Cu₃WMg₂ (P4/mmm), in the Mg₂WRh₃ lattice / GGA-PBEsol / density of states within about 0.2 eV of the Fermi energy 0.414 states/eV per atom / isotropically averaged Drude plasma energy 5.884 eV / ab-plane unscreened plasma frequency 6.533 eV / intraband plasma frequency ωp (E ∥ c) 4.303 eV / product of resistivity and electron mean free path, averaged over directions 10.09 10⁻¹⁶ Ω m² / ρλ perpendicular to the c-axis 8.648 10⁻¹⁶ Ω m²
ZnAu₂GeTe₄ (I-42m) / rSCAN / density of states within about 0.2 eV of the Fermi energy 0.144 states/eV per atom
In₂AuNb (P4/mmm), in the NbCuIn₂ lattice / GGA-PBEsol / density of states within about 0.2 eV of the Fermi energy 0.353 states/eV per atom / mean magnitude of the group velocity on the Fermi surface 4.741 10⁵ m/s / isotropically averaged Drude plasma energy 4.396 eV / ab-plane unscreened plasma frequency 4.385 eV / intraband plasma frequency ωp (E ∥ c) 4.418 eV / product of resistivity and electron mean free path, averaged over directions 19.47 10⁻¹⁶ Ω m²
Nb3Mo5 (Amm2) / TM / density of states within about 0.2 eV of the Fermi energy 0.565 states/eV per atom
In₅Sr (P6/mmm), +3.38% [11-20]/[0001] shear strain / GGA-PBEsol / density of states within about 0.2 eV of the Fermi energy 0.486 states/eV per atom / energy relative to the unstrained structure 1.678 meV per atom / shear stress σs 0.595 GPa
Co₅Ta (Cmmm) / r2SCAN+SOC / density of states within about 0.2 eV of the Fermi energy 0.644 states/eV per atom / largest local spin magnetic moment μ_spin 1.704 μ_B / largest single-atom μ_orb (magnitude) 0.069 μ_B
MgNiGa (I4mm) / optB88-vdW / density of states within about 0.2 eV of the Fermi energy 0.368 states/eV per atom / mean magnitude of the group velocity on the Fermi surface 6.044 10⁵ m/s
MnTeF (P3m1), in the MnSeF lattice / DFT-LDA / density of states within about 0.2 eV of the Fermi energy 0.388 states/eV per atom / mean magnitude of the group velocity on the Fermi surface 4.629 10⁵ m/s / spin polarisation in the vicinity of the Fermi level 44.37 % / largest local spin magnetic moment μ_spin 3.630 μ_B
Ti₃C (Cmmm) / optPBE-vdW / density of states within about 0.2 eV of the Fermi energy 0.782 states/eV per atom / mean magnitude of the group velocity on the Fermi surface 2.598 10⁵ m/s
BiRu₂Mn (Fm-3m) / r2SCAN meta-GGA / density of states within about 0.2 eV of the Fermi energy 0.667 states/eV per atom / mean magnitude of the group velocity on the Fermi surface 3.302 10⁵ m/s / spin polarisation in the vicinity of the Fermi level 80.94 % / largest local spin magnetic moment μ_spin 3.936 μ_B
InRh₂CaSi (I4mm), under 5 GPa pressure / rMS-RPBEl / density of states within about 0.2 eV of the Fermi energy 0.405 states/eV per atom
Ga₃InBa (I-4m2), under biaxial strain of +3% in the (001) plane / MS2 / density of states within about 0.2 eV of the Fermi energy 0.293 states/eV per atom / energy relative to the unstrained structure 9.990 meV per atom / half-trace of the in-plane stress tensor (compression negative) 1.948 GPa